Simulation summary

| Crystal | Space group | Case | Method | Remark | Result |
|---|---|---|---|---|---|
| aqueous-phase scission of the silicon–germanium bond in Si(GeH3)F2-GeH3 (a molecular model for SiGe) by the F⁻ ion | - | 3 further explicit waters, etchant at 1 mol/L, associative path | ωB97M-V/SMD//B3LYP-D4 | this method missed its lab check | Eel(reactant complex) − Eel(separated reactants) -33.6 kJ/mol; ΔE_elec of the first intermediate (adduct) vs. separated reactants -77.8 kJ/mol; TS2 electronic energy (Si-Ge bond breaks, vs. free reactants) -31.7 kJ/mol; ΔEel(separated reactants → IM2, bond broken and new group on the central atom) -37.0 kJ/mol; electronic energy of the third intermediate relative to the separated reactants (with the bond broken and a new group on the center) -46.9 kJ/mol; electronic energy of the fourth transition state relative to the separated reactants (2 H transfers) -41.1 kJ/mol |
| InGaZnO4 quenched into the amorphous state at 3 K ps⁻¹ | - | O atom (of a hydroxyl; neighbours Zn at 1.96 Å (which has 4 O), In at 2.17 Å (6 O); H at 0.983 Å; 0.98 Å from the defect) at interstitial H (charge +1; as a hydroxyl; nearest metals Zn at 2.3 Å, Ga at 2.4 Å, In at 2.5 Å, In at 2.8 Å and Zn at 3.0 Å), 1 eV broadening, energy scale calibrated to ZnO's measured peak | LAK with a full core hole on r2SCAN geometries | such values missed their lab check; a learned potential made the glass; includes a lasting rearrangement of the glass | onset energy of the oxygen K-edge NEXAFS spectrum at the 0.25 Mb level 533.53 eV; E_centroid (O K-edge XAS, 528–548 eV) 538.96 eV; E_peak (O K-edge XAS, peak 1 of 2) 536.6 eV; energy of the 2nd of 2 peaks in the O K-edge XANES 538.6 eV |
| Mg2Rh | I4/mmm, #139 | - | PBEsol + Boltzmann transport with electron-phonon scattering | the same calculation in r2SCAN missed its lab check | phonon-limited electrical resistivity along a at 295 K 6.86 μΩ cm; ρc(295 K), phonon-limited 5.07 μΩ cm; electron-phonon resistivity ρe-ph at 295 K (inverse of the orientationally averaged conductivity) 6.14 μΩ cm; electron mean free path λ at 295 K, from the ρλ product and the phonon-limited resistivity 21.2 nm |
| θ-CuAl2 (101)[010] STGB containing Ag substituted for Cu | - | 1.08 solute atoms per nm² | r2SCAN + Landauer transport | this method missed its lab check on pure metals' clean boundaries; a lower structure of the clean boundary exists; may not be converged | excess specific resistance relative to the clean boundary -0.008 fΩ m²; areal resistance 0.661 fΩ m²; electron reflection coefficient R (mean) 39.2 %; G/A (Landauer) 0.5935 ×10¹⁵ S/m² |
| Lu2Pd2Pb | P4/mbm, #127 | r2SCAN structure | LAK | - | G/A (ballistic) across (001) 0.556 ×10¹⁵ S/m²; G/A (ballistic) across (100) 0.404 ×10¹⁵ S/m²; G/A (ballistic) across (110) 0.395 ×10¹⁵ S/m²; G/A (ballistic) across (101) 0.583 ×10¹⁵ S/m²; G/A (ballistic) across (111) 0.580 ×10¹⁵ S/m² |
| OH⁻ formation from ZrF(OH)2 by gas-phase DEA with loss of neutral ZrF(OH) | - | - | PBE0-D3(BJ)//ωB97X-D3(BJ) | not checked against measurements; a ground state's spin is unsure | thermochemical threshold Eth(0 K) 4.00 eV |
| a free-standing (001) film of 6 cation layers cut from non-polar orthorhombic (Pbcn) ZrO2 | - | indexed on a 5.0 × 5.6 × 5.2 Å cell, with 2 H2O taken up on each face per 28 Å² cell | LDA on r2SCAN+rVV10 geometries | not checked against measurements; the Pbcn crystal isn't quite a minimum; it may have no barrier to the lower form; sensitive to the arrangement of H; only metastable | absolute electrostatic potential energy difference between the vacuum regions on either side of the slab 0.00 eV |
| amorphous mixed oxide of indium, gallium and zinc in the atomic proportions 1:1:2 | - | In atom (bonded to 5 O at 2.09 to 2.16 Å), defect-free, quenched sample 2 | LAK on r2SCAN geometries | such values missed their lab check, which had only other elements; a learned potential made the glass | ¹¹⁵In NMR quadrupolar coupling parameter C_Q -176 MHz |
| θ-Al2O3 | C2/m | interstitial H, charge 0, spin 1/2, about Cs symmetry, nucleus: H with 1 O at 1.52 Å, part of the defect and with the most spin | HSE06 | this charge is never the stable one | ¹H A-tensor principal component of least magnitude 935 MHz; ¹H principal hyperfine coupling constant (intermediate in magnitude) 949 MHz; largest-magnitude eigenvalue of A(¹H) 966 MHz |
| amorphous In-Ga-Zn oxide (In:Ga:Zn = 2:1:1) | - | O atom (bonded to 1 In and 2 Ga; 2.74 Å from the defect) at an O vacancy holding one H (charge +1; as H on metal; the missing O was bonded to 3 In and 1 Ga; nearest metals In at 2.0 Å, Ga at 2.0 Å, In at 2.7 Å, In at 3.3 Å and Ga at 3.6 Å) | r²SCAN | not checked against measurements; a learned potential made the glass; without the cell's charged background, about 0.2 eV higher per unit of positive charge; with the core hole its sign may differ | initial-state O 1s core-level shift (CLS) from the mean O binding energy in the defect-free film 0.00 eV; O 1s binding energy shift without final-state effects, relative to the same atom in the absence of the defect -0.15 eV |
| RhSi | Pnma | B on Si's site | r²SCAN | not checked against measurements | relative formation energy of B (most stable site = 0) under extreme Rh-rich conditions, at which a native defect forms at no energy cost 0.00 eV; relative formation energy of B (most stable site = 0) under extreme Si-rich conditions, at which a native defect forms at no energy cost 1.34 eV; E_f − E_f,min for B sites at mid-range chemical potentials 0.00 eV |
| zinc-blende GaAs | - | O-on-As substitution, charge 0, spin 1/2, about C3v symmetry, nucleus: O with 3 Ga at 2.01 Å, part of the defect, 3.03 Å from the atom with the most spin | PBEsol on HSE06 geometries | this charge is never the stable one | ¹⁷O Fermi contact term -149 MHz; ¹⁷O anisotropic HFCC A_aniso (A∥ = A_iso + 2A_aniso) -4.82 MHz; quadrupolar coupling constant χ of oxygen-17 6.30 MHz; N↑ − N↓ in the atom's Voronoi cell 0.082 electrons |
| amorphous SiO2 with 4.1 Si-CH3 per nm² | - | methoxo(methyl)bis(methylcyclopentadienyl)hafnium adsorbed, 1.45 nm² cell | transition-state theory on optB88-vdW//r2SCAN+rVV10 | not checked against measurements; one patch of a glass that a learned potential made; the slab may have a lower form | Arrhenius activation energy of molecular desorption at 250 °C 0.86 eV; log10 of the molecular desorption rate constant in s⁻¹ at 150 °C 8.1; log10 of the molecular desorption rate constant in s⁻¹ at 250 °C 10.1; log10 of the molecular desorption rate constant in s⁻¹ at 350 °C 11.4; log10 of the molecular desorption rate constant in s⁻¹ at 450 °C 12.3 |
| bare Co(0001) versus amorphous SiO2 with 4.1 OH per nm² | - | initial uptake of bis(cyclopentadienyl)cobalt with no inhibitor, precursor at 10 Pa | transition-state theory on rev-vdW-DF2//r2SCAN+rVV10 (no better than guessing on published processes) | this method missed its lab check on sticking probabilities; first steps on ideal surfaces, not a film's selectivity; one patch of a glass that a learned potential made; the slab has a lower form; this approach missed its lab check on selectivity; uptake on Co(0001) may be too high | orders of magnitude by which uptake on Co(0001) is faster than on SiO2 at 150 °C 11.5; orders of magnitude by which uptake on Co(0001) is faster than on SiO2 at 250 °C 9.1; orders of magnitude by which uptake on Co(0001) is faster than on SiO2 at 350 °C 7.5 |
| Ir(111)-(2×2) with 0.25 ML of O in fcc sites | - | surface Ir atom (bonded to 9 Ir, and to N of the adsorbate; 1.1 Å below the adsorbate-free surface's top heavy atom) beside intact adsorbed trisilylamine, coverage 0.98 per nm² | RPBE ΔSCF on r2SCAN+rVV10 geometries | its lab check passed, but had no case like this; at best metastable, as a reacted form is lower | iridium 4f7/2 electron binding energy below the Fermi level after calibration against a single experimental peak 60.33 eV; Ir 4f7/2 core-level shift with respect to the substrate line -0.47 eV |
| a-SiBCN (8 at.% H, Si28B24N54C8H10 supercell) | - | reaction Si-C + H2 → Si-H + H-C of one molecule with one Si-C bond, at one 1.9 Å bond picked as typical, with the attacked Si bonded to 2 N and 2 C, and the leaving C to 2 B and 2 Si at angles of 95°, 115° and 130° to the bond | transition-state theory on r2SCAN+rVV10 | not checked against measurements; the glass is a bond-switching model; other bonds change too; this glass's gap and easiest reactions may be those of defects; no tunnelling or back reaction | base-10 logarithm of the unimolecular rate constant in s⁻¹ for reaction of the pre-reactive complex at 400 °C 7.2; lg r at 400 °C (reaction frequency r per bond in s⁻¹, gas uptake equilibrated at 1 bar) -16.6; base-10 logarithm of the unimolecular rate constant in s⁻¹ for reaction of the pre-reactive complex at 900 °C 9.7; lg r at 900 °C (reaction frequency r per bond in s⁻¹, gas uptake equilibrated at 1 bar) -6.9 |